{"compound": "cubic Cs2GeI6", "space_group": "Fm-3m", "method": "MACE-MPA-0+D3(BJ) (machine-learned potential)", "longitudinal speed of sound in a polycrystal [km/s]": 1.864, "transverse speed of sound in a polycrystal [km/s]": 0.867, "elastic Debye temperature [K]": 83.93}
{"compound": "rock-salt TiC", "space_group": "Fm-3m", "method": "SevenNet-l3i5 (machine-learned potential)", "longitudinal speed of sound in a polycrystal [km/s]": 9.597, "transverse speed of sound in a polycrystal [km/s]": 5.854, "elastic Debye temperature [K]": 888.0, "expt.": "longitudinal speed of sound 10.03 km/s (298 K), transverse speed of sound 6.1 km/s (ceramic, 96% dense, pulse-echo ultrasonic), Debye temperature 935 K (300 K)"}
{"compound": "GaBi", "space_group": "F-43m", "system": "on the lattice of GaSb", "method": "SevenNet-0 (machine-learned potential)", "longitudinal speed of sound in a polycrystal [km/s]": 3.079, "transverse speed of sound in a polycrystal [km/s]": 1.166, "elastic Debye temperature [K]": 126.6}
{"compound": "cubic Th", "space_group": "Fm-3m", "system": "initially FCC", "method": "SevenNet-l3i5 (machine-learned potential)", "longitudinal speed of sound in a polycrystal [km/s]": 2.660, "transverse speed of sound in a polycrystal [km/s]": 1.313, "elastic Debye temperature [K]": 138.0, "expt.": "longitudinal speed of sound 2.95 km/s, transverse speed of sound 1.57 km/s, Debye temperature 167 K (from elastic constants)"}
{"compound": "cubic ScN", "space_group": "Fm-3m", "system": "constrained to the InN lattice", "method": "WC", "longitudinal speed of sound in a polycrystal [km/s]": 8.490, "transverse speed of sound in a polycrystal [km/s]": 5.463, "elastic Debye temperature [K]": 768.2, "expt.": "unstrained ScN (Fm-3m): Debye temperature 721 K"}
{"compound": "cubic Al2NiTa", "space_group": "Fm-3m", "method": "MACE-MPA-0 (machine-learned potential)", "longitudinal speed of sound in a polycrystal [km/s]": 4.588, "transverse speed of sound in a polycrystal [km/s]": 1.602, "elastic Debye temperature [K]": 223.8}
{"compound": "GaSb", "system": "constrained to the InSb lattice", "method": "PBE", "remark": "doubtful", "longitudinal speed of sound in a polycrystal [km/s]": 2.959, "transverse speed of sound in a polycrystal [km/s]": 2.042, "elastic Debye temperature [K]": 199.3, "expt.": "unstrained GaSb (cubic, F-43m): Debye temperature 269 K (300 K)"}
{"compound": "cubic TaAlCaSrO6", "space_group": "F-43m", "method": "PET-OMat-S (machine-learned potential)", "longitudinal speed of sound in a polycrystal [km/s]": 7.116, "transverse speed of sound in a polycrystal [km/s]": 4.066, "elastic Debye temperature [K]": 589.5}